Calculated properties

HSE06 gives the point defect Pb_Y in bixbyite yttria (Wyckoff 8a site, 6-fold coordinated by O, mean neighbour distance 2.28 Å) (remark: a charge may not be stable; the carriers may be the host's own; this method missed its lab check) a lowest stable charge of -3 e. HSE06 predicts that interstitial Mo in zinc-blende InAs (space group F-43m) (remark: a lower state may be missing; a further charge may be stable; this method missed its lab check) has a lowest stable charge of 0.00 e. r2SCAN with HSE06 band edges gives the point defect In_B in monoclinic Al₇BN₈ (space group Cm, #8) (ordered phase of the alloy) (remark: a charge may not be stable; the carriers may be the host's own) a lowest stable charge of -2 e. DD-RSH-CAM gives the point defect Sn_S in molybdenite (molybdenum disulphide) (space group P6₃/mmc, #194) a lowest stable charge of -2 e. DD-RSH-CAM gives the point defect P_C in monoclinic boron carbide (space group Cm, #8) (Wyckoff 2a site, 6-fold coordinated by B, mean neighbour distance 1.74 Å) (remark: a charge may not be stable; this method missed its lab check) a lowest stable charge of -3 e. r2SCAN+rVV10 with HSE06 band edges predicts that the point defect Ge_S in 1T-hafnium disulfide (remark: a charge may not be stable; a further charge may be stable) has a lowest stable charge of -2 e. HSE06 gives interstitial Zn in BN (space group F-43m) (remark: a lower state may be missing; the guest may have taken a host atom's site; a further charge may be stable; this method missed its lab check) a lowest stable charge of -2 e. HSE06 predicts that the point defect Zr_W in 2H-tungsten diselenide (space group P6₃/mmc, #194) has a lowest stable charge of -2 e. HSE06 predicts that the point defect Siᵢ in cubic aluminum phosphide (remark: a lower state may be missing; this method missed its lab check) has a lowest stable charge of 0.00 e. r2SCAN with HSE06 band edges gives Fe on Mg's site in MgO (space group Fm-3m) (remark: this method missed its lab check) a lowest stable charge of -1 e. HSE06 gives interstitial Ta in GeSi3 (space group P-4m2) (an ordered alloy) (remark: a lower state may be missing; this method missed its lab check) a lowest stable charge of 0.00 e. DD-RSH-CAM gives the point defect Znᵢ in rutile magnesium fluoride (space group P4₂/mnm, #136) (remark: a further charge may be stable; a lower state may be missing; this method missed its lab check) a lowest stable charge of 0.00 e.